{"compound": "GaN", "system": "(F_N + Mg_Ga) complex, charge 0, spin 1/2, about C1 symmetry, nucleus: Ga with 3 N at 1.95 to 1.96 Å, with the most spin", "method": "hybrid DFT (HSE06)", "remark": "this charge is never the stable one; the isotropic part lacks core polarization", "principal ⁶⁹Ga hyperfine value (smallest in size) [MHz]": 1969, "principal ⁶⁹Ga hyperfine value (middle in size) [MHz]": 1969, "principal ⁶⁹Ga hyperfine value (largest in size) [MHz]": 2245}
{"compound": "β-Ga₂O₃", "space_group": "No. 12", "system": "point defect W_Ga, charge +1, spin 1, on the Ga site with 6 O at a mean 2.00 Å, about C1 symmetry, nucleus: Ga with 4 O at 1.83 to 1.85 Å, 3.38 Å from the atom with the most spin", "method": "hybrid DFT (HSE06)", "remark": "the isotropic part lacks core polarization", "principal ⁶⁹Ga hyperfine value (smallest in size) [MHz]": 34.8, "principal ⁶⁹Ga hyperfine value (middle in size) [MHz]": 35.0, "principal ⁶⁹Ga hyperfine value (largest in size) [MHz]": 39.2}